Calculated properties

With PBEsol, we obtain for trigonal Mg3Cd2ZnSe6 (#156) (remark: without LO-TO splitting) a highest Γ-point phonon frequency of 313 cm-1.

Calculations on orthorhombic Cu2ZnSnSe2S2 (#42) (superlattice with 1/1 periodicity) with r2SCAN yield a direction-averaged lattice contribution to the thermal conductivity at room temperature of 7.532 W/(m·K) and an average lattice thermal conductivity of the isotopically pure crystal at room temperature of 7.634 W/(m·K).

Calculations on Mg2CdS2Se (Cmc21) with PBEsol yield a lowest optical phonon frequency at Γ (imaginary shown as negative) of 49.53 cm-1, an orientationally averaged electronic relative permittivity εr,∞ of 4.979 and a static refractive index n(0) averaged over directions of 2.231.

Calculations on K5H4Cl (Immm) with r2SCAN (remark: doubtful) yield a hole effective mass (harmonic mean over directions) of 2.487 m_0.